DFT (PBEsol) predicts that a neutral missing N atom in HfNbCN (P$\bar{6}$m2, hexagonal) (32-site supercell) has a mean outward NN displacement Δr around the defect of 0.016 Å and a maximum host-atom displacement Δr$_{max}$ of 0.074 Å. PET-OMat-S (machine-learned potential) gives a neutral missing Sn atom (site 2 of 2) in Sn$_2$Si$_7$C (P1, triclinic) (supercell size: 30 atoms, reference: pure elements) an E$_f$ of 1.2 eV. rev-vdW-DF2 predicts that substitutional Cl on the S site (site 2 of 3) in WMoS$_3$Te (P3m1, trigonal) (1/12 substitution) has a cell length a of 3.273 Å, a ⟨d$_{NN}$⟩ (dopant site, 3-fold coordination) of 2.539 Å and an atomic volume change ΔΩ/Ω$_0$ of 0.769 %. PBE+D3(BJ) predicts that the (110) surface of MgAgSb (F-43m) (9.2 Å film) has an electronic density of states near the Fermi level (within about 0.2 eV) of 0.149 states/eV per atom. rev-vdW-DF2 predicts that a free-standing 2D crystal of 3R-NbS$_2$ (R3m, rhombohedral) (layer count 1) has an electronic density of states near the Fermi level (within about 0.2 eV) of 0.880 states/eV per atom. DFT (PBEsol) predicts that HgZnSe$_2$(11$\bar{2}$0) (P3m1, trigonal) (thickness t = 4.1 Å) has a surface formation energy of 0.2 J/m^2. DFT (PBEsol) predicts that AuSbTe$_2$ (R3m, rhombohedral) has an electronic density of states near the Fermi level (within about 0.2 eV) of 0.572 states/eV per atom. DFT (PBEsol) predicts that Ta$_2$MoSi$_6$(001) (C222, orthorhombic) (thickness t = 6.5 Å) has a work function of 4.1 eV. DFT (PBEsol) gives FeSn2 (I4/mcm) (remark: not the ground state) a net magnetic moment μ of 0.5 Bohr magnetons per atom. revTPSS gives Sr$_2$TiVO$_6$ (P4/mmm, tetragonal) (remark: doubtful: the smearing may have much effect on the result) a largest atomic spin magnetic moment of 0.861 Bohr magnetons. DFT (PBE) predicts that NiPt (R$\bar{3}$m, rhombohedral) has an average volume per atom of 14 Å3/atom. DFT (PBE) predicts that substitutional Zn on the Cu site in NiCuAl$_2$ (P4/mmm, tetragonal) (1/8 substitution) has a cell length a of 2.934 Å, a cell parameter along the c axis of 5.944 Å, a ⟨d$_{NN}$⟩ (dopant site, 14-fold coordination) of 2.764 Å and an atomic volume change ΔΩ/Ω$_0$ of 0.849 %.